DFT results

r²SCAN gives Zn at the coincidence interface of Ru(0001) with Al-terminated α-Al2O3(0001) (preferred site, area per solute 0.76 nm², surface cell ratio 3:1, relative rotation 30°, residual Al2O3 strain -1.6% / -1.6%) (remark: an idealized interface, with no sites tried inside the Al2O3) a shortest Zn-O distance from the solute of 2.38 Å, a shortest Zn-Al distance from the solute of 2.54 Å, a shortest Zn-Ru distance from the solute of 2.64 Å and a Voronoi volume of the Zn solute of 13.7 Å³.